According to AM05, Ga4N3P (P-43m, No. 215) has a calculated band-gap energy of 0.00 eV.
At the rev-vdW-DF2 level, AlB2N3 (C2/m, No. 12) shows a V/N of 10.3 A^3/atom.